| Compound | Case | Theory | Remark | Result |
|---|---|---|---|---|
| polar orthorhombic ZrO2 (space group Pca2_1) with 3.12% of the cations replaced by Ba and 3.12% by Mo | fully relaxed, single Zr30BaMoO64 SQS | r²SCAN+rVV10 | - | mean strain-clamped static permittivity, electronic plus ionic 28.5; ε_a at fixed strain (static, long axis) 23.4; static dielectric constant along b at fixed strain 30.7; clamped static relative permittivity along the polar axis c 31.4 |
| perovskite superlattice with SrTiO3 and SrHfO3 layered parallel to the (110) plane | 1/3 stacking of cation planes, stress-free, space group P21, pseudocubic axes a ≤ b, single domain, 0 K, fixed strain | DFT (PBEsol) | not checked against measurements; the cell is polar, so this may be a frozen ferroelectric's response; omits the quantum motion that keeps real SrTiO3 non-polar | mean static relative permittivity 35.1; total (electronic + ionic) out-of-plane dielectric constant 40.7; ε_a(0) 38.2; static ε_r along b 38.4; c-axis static dielectric constant 28.8 |
| RP-structured Sr4Hf3O10 | (001)-oriented single-domain P21/c film, misfit strain u_m = 0%, parent RP axes ordered a ≤ b, 0 K, fixed-strain boundary conditions | DFT (PBEsol) | not checked against measurements; the Ruddlesden-Popper cell can't hold tilts that may lower it | mean static relative permittivity 26.3; out-of-plane static κ 20.2; ε_a(0) 29.4; static ε_r along b 29.4; c-axis static dielectric constant 20.2 |
| rock-salt MgO co-substituted with 2 Sc at Mg sites and 2 N at O sites in 16 formula units | lowest arrangement found, stress-free, space group Fmmm, pseudocubic axes a ≤ b ≤ c, single domain at 0 K and fixed strain | r²SCAN+rVV10 with PBEsol's Born charges and ε∞ | this method missed its lab check; r2SCAN+rVV10 misses the rise in permittivity seen in real (Be,Mg)O films | mean static relative permittivity 12.0; ε_a(0) 11.4; static ε_r along b 12.3; c-axis static dielectric constant 12.3 |
| tetragonal (P42/nmc) ZrO2 with Sc on 3.12% of the cation sites and H on 1.56% of the anion sites | stress-free, one quasi-random Zr31ScO63H cell | r²SCAN+rVV10 | this method missed its lab check | mean strain-clamped static permittivity, electronic plus ionic 47.2; smallest eigenvalue of the static ε_r tensor at zero strain change 18.5; intermediate principal low-frequency dielectric constant at constant strain, ionic plus electronic 60.6; largest principal static dielectric constant at fixed strain 62.4 |
| monoclinic (P21/c) Hf0.25Zr0.75O2 with Ga on 12.5% of the cation sites and compensating vacancies on 3.12% of the O sites | stress-free, one quasi-random Zr21Hf7Ga4O62 cell | DFT (PBEsol) | - | mean strain-clamped static permittivity, electronic plus ionic 19.2; smallest eigenvalue of the static ε_r tensor at zero strain change 16.8; intermediate principal low-frequency dielectric constant at constant strain, ionic plus electronic 19.5; largest principal static dielectric constant at fixed strain 21.4 |
| Al/H co-substituted polar orthorhombic ZrO2, Al at 3.12% of the cation sublattice and H at 1.56% of the anion sublattice | fully relaxed, single Zr31AlO63H SQS | DFT (PBEsol) | - | mean strain-clamped static permittivity, electronic plus ionic 26.3; ε_a at fixed strain (static, long axis) 22.2; static dielectric constant along b at fixed strain 28.7; clamped static relative permittivity along the polar axis c 27.9 |
| charge-compensated Nd-doped tetragonal HfO2 (P42/nmc) with Nd on 6.25% of cation sites and vacancies on 1.56% of O sites | lattice-matched to the polar phase's (001) plane under 0% biaxial strain, own minimum-energy orientation, cation disorder from a single Hf30Nd2O63 SQS | DFT (PBEsol) | the same calculation in r2SCAN+rVV10 missed its lab check; the tetragonal cell is distorted, and is tetragonal only on average | mean strain-clamped static permittivity, electronic plus ionic 30.6; static ε_zz at fixed strain, z along the film normal and the fourfold axis normal to z 29.9; smallest eigenvalue of the static ε_r tensor at zero strain change 26.0; intermediate principal low-frequency dielectric constant at constant strain, ionic plus electronic 29.6; largest principal static dielectric constant at fixed strain 36.3 |
| Al,Y-codoped m-HfO2 (P21/c), 3.12% Al and 3.12% Y per cation site, compensating V_O on 1.56% of O sites | fully relaxed, single Hf30AlYO63 SQS | DFT-LDA | - | mean strain-clamped static permittivity, electronic plus ionic 17.6; smallest eigenvalue of the static ε_r tensor at zero strain change 14.8; intermediate principal low-frequency dielectric constant at constant strain, ionic plus electronic 18.5; largest principal static dielectric constant at fixed strain 19.4 |
| P21/c-phase Hf0.5Zr0.5O2 doped with calcium (3.12% of cations), with oxygen vacancies on 1.56% of oxygen sites for charge compensation and on another 1.56% without compensation | fully relaxed, single Zr16Hf15CaO62 SQS | r2SCAN meta-GGA | not checked against measurements | mean strain-clamped static permittivity, electronic plus ionic 18.8; one third of the trace of the optical dielectric tensor 4.83; smallest eigenvalue of the static ε_r tensor at zero strain change 15.8; intermediate principal low-frequency dielectric constant at constant strain, ionic plus electronic 19.7; largest principal static dielectric constant at fixed strain 21.0 |
| polar Pca2₁ Hf0.25Zr0.75O2 containing Mg on 6.25% of cation sites together with compensating O-site vacancies on 3.12% of O sites | fully relaxed, single Zr23Hf7Mg2O62 SQS | r2SCAN meta-GGA | - | mean strain-clamped static permittivity, electronic plus ionic 24.8; ε_a at fixed strain (static, long axis) 20.8; static dielectric constant along b at fixed strain 25.6; clamped static relative permittivity along the polar axis c 28.1 |